compound; space group; system; theory; remark; result
polar orthorhombic (Pca21) ZrO2 with Y on 12.5% of the cation sites and Mo on 6.25% of the cation sites; -; stress-free, one quasi-random Zr26Y4Mo2O64 cell, single domain, axis 1 the long one and 3 along the polarization as counted from fluorite; r2SCAN+rVV10; not checked against measurements; "elastic constant C44 78 GPa; elastic constant C55 69 GPa; elastic constant C66 104 GPa"
[Fe(H2O)6]³⁺ + C3H4N2 ⇌ [Fe(C3H4N2)(H2O)5]³⁺ + H2O in water; -; ligand, in any protonation state: pyrazole; ωB97M-V/SMD//B3LYP-D4 with 12 explicit outer waters; "this method missed its lab check; the method's mean absolute error on like measurements is 1.8 log units"; "log10 of the binding constant at 25 °C 1.8; standard Gibbs energy of reaction at 25 °C -10.2 kJ/mol"
amorphous Si2N2O functionalized with NH2 at 1.7/nm², OH at 3.4/nm² and NH at 3.4/nm²; -; "reaction BuSH → SBu* + H* (by S-H scission, opening one of the surface's Si-N bonds; BuSH = butanethiol), cell footprint 1.18 nm²"; ωB97M-V//r2SCAN+rVV10; "not checked against measurements; its edge-sharing tetrahedra may be unusually reactive; one patch of a glass that a learned potential made; the slab has a lower form"; reaction energy (from the separated reactants to the adsorbed products) -0.85 eV
polar orthorhombic Hf0.5Zr0.5O2 containing Sn on 6.25% of cation sites and uncompensated V_O on 1.56% of O sites; -; fully relaxed, single Hf15Zr15Sn2O63 SQS; PBEsol; not checked against measurements; "mean static permittivity (at fixed strain) 24.7; mean optical permittivity 5.44; static permittivity along the long axis a (at fixed strain) 21.6; static permittivity along b (at fixed strain) 26.4; static permittivity along the polar axis c (at fixed strain) 26.1"
O vacancy near the interface of SiO2 on the polar faces of 4H-SiC; -; 0.9 Å into the amorphous SiO2 from interface 1, the Si face, (0001), of 4H-SiC against SiO2, total charge +1, reaction: Si-H-Si → Si-Si + H on a nearby anion; r2SCAN + harmonic transition-state theory; "one path at one site in one model; the products have a lower arrangement; only H's modes are counted; no tunnelling; not checked against measurements"; "kinetic isotope effect on the reverse rate, hydrogen over deuterium (at 125 °C) 3.2; kinetic isotope effect on the reverse rate, hydrogen over deuterium (at 400 °C) 2.0"
ZrO2 (polar orthorhombic, Pca2_1) co-doped with La on 3.12% and Al on 3.12% of cation sites, with charge-compensating vacancies on 1.56% of the O sublattice; -; fully relaxed, single Zr30LaAlO63 SQS; HSE06; not checked against measurements; mean optical permittivity 4.63
amorphous In-Zn oxide (In:Zn = 1:5); -; "O atom (bonded to 4 Zn; 3.19 Å from the defect) at interstitial H (charge +1; as a hydroxyl; nearest metals Zn at 2.5 Å, Zn at 2.5 Å, Zn at 2.6 Å, Zn at 2.7 Å and Zn at 2.8 Å)"; r2SCAN; "not checked against measurements; a learned potential made the glass; includes a lasting rearrangement of the glass; without the cell's charged background, about 0.2 eV higher per unit of positive charge; with the core hole its sign may differ"; "initial-state O 1s binding-energy shift (relative to its element's mean in the defect-free film) -0.12 eV; initial-state O 1s binding-energy shift (relative to the same atom without the defect) 0.08 eV"
4H-SiC; P63mc; interstitial C paired with an O interstitial (C_{i}–O_{i}), 4H polytype, charge -1, spin 1/2, about Cs symmetry, nucleus: C with 1 C at 1.41 Å, 1 O at 1.42 Å and 2 Si at 1.83 to 1.84 Å, part of the defect, 1.41 Å from the atom with the most spin; r2SCAN on HSE06 geometries; in a test radical the isotropic part was over 25% off the all-electron value; "isotropic ¹³C hyperfine coupling a -1.21 MHz; axial ¹³C hyperfine coupling b (A∥ = a + 2b) 9.46 MHz"
amorphous SiO2 with 4.1 OH/nm²; -; "reaction [CH3O3S]* + HfCp(NMe2)3 → NMe2* + [CH3O3S]Hf(C5H5)(NMe2)2 (HfCp(NMe2)3 = (cyclopentadienyl)tris(dimethylamido)hafnium) at a full inhibitor layer of methanesulfonic acid (bound by MeSO3H + OH* → CH3SO3* + H2O; 3.4 per nm²), surface cell area 1.45 nm², p = 10 Pa"; transition-state theory on optB88-vdW//r2SCAN+rVV10; "not checked against measurements; one patch of a glass that a learned potential made; the slab has a lower form; with estimated vibrations"; log10 of the rate constant of desorption of the gaseous product in s⁻¹ (250 °C) 11.1
gas-phase ion-pair formation e⁻ + ZnMe(OH) → Zn(OH)⁻ + CH3⁺ + e⁻; -; -; CCSD(T)//ωB97X-D3(BJ); not checked against measurements; thermochemical threshold energy at 0 K 11.57 eV
IrAl; Pm-3m; Cl_{i} diffusion, Cl2 pressure of 1 bar, dilute limit assumed, compound phases excluded; PBEsol + harmonic transition-state theory on rescaled r2SCAN geometries and vibrations; "not checked against measurements; the real crystal is probably full of vacancies, unlike this ideal one; the small cell strains the interstitial, raising its energy; the small cell strains the saddle, raising its energy"; "log10 of the permeability in atoms/(m s) (100 °C) -96.2; log10 of the permeability in atoms/(m s) (400 °C) -45.4; log10 of the permeability in atoms/(m s) (800 °C) -21.9"
gas-phase abstraction pathway from WF6 + SiH3 to WF5 + SiH3F; -; -; transition-state theory with Eckart tunneling on CCSD(T)//ωB97X-D3(BJ); "not checked against measurements; strong spin-orbit coupling is left out; its basis overbinds saddles with such heavy atoms, so the barrier is probably too low"; "log10 of the rate constant in cm³ molecule⁻¹ s⁻¹ (100 °C, high-pressure limit) -17.9; log10 of the rate constant in cm³ molecule⁻¹ s⁻¹ (200 °C, high-pressure limit) -16.7; log10 of the rate constant in cm³ molecule⁻¹ s⁻¹ (300 °C, high-pressure limit) -16.0; log10 of the rate constant in cm³ molecule⁻¹ s⁻¹ (400 °C, high-pressure limit) -15.4"
Ti on an Al site at the Σ5 (310)[001] symmetric tilt grain boundary of θ-phase CuAl2; -; preferred segregation site, areal solute density 1/0.91 nm⁻²; r2SCAN; -; "shortest Ti-Al distance from the solute 2.71 Å; shortest Ti-Cu distance from the solute 2.93 Å; Bader charge of the Ti solute 1.09 e; Voronoi volume of the Ti solute 17.3 Å³"
Rh thermal ALD process [RhCl(PF3)2]2/O2 on Rh(111); -; doses: 10 Pa for 2 s then 100 Pa for 10 s, with 5 s purges; a mean-field microkinetic model on RPBE//rev-vdW-DF2 (worse than guessing on published processes); "this model missed its lab check; etching; that may be false, as this functional puts deposition too far uphill; the outcome rests on a by-product's vapour pressure, which is very unsure; etching may be this functional's error"; net Rh growth per cycle (400 °C) -1.4 atoms/nm²
amorphous In-Ga oxide (In:Ga = 1:1); -; "O atom (bonded to 1 In and 2 Ga; 3.09 Å from the defect) at interstitial H (charge +1; as a hydroxyl; nearest metals Ga at 2.4 Å, In at 2.7 Å, Ga at 2.8 Å, In at 2.9 Å and In at 3.1 Å)"; r2SCAN; "such values missed their lab check; a learned potential made the glass; includes a lasting rearrangement of the glass"; "quadrupole coupling C_Q of ¹⁷O 5.55 MHz; field-gradient asymmetry η 0.58"
the reaction CHNH2* → CHNH* + H* on Hf/N-terminated HfN(100); -; -; harmonic transition-state theory on RPBE//rev-vdW-DF2; -; "log10 of the forward rate constant in s⁻¹ (200 °C) 9.5; log10 of the forward rate constant in s⁻¹ (300 °C) 10.2; log10 of the forward rate constant in s⁻¹ (400 °C) 10.6"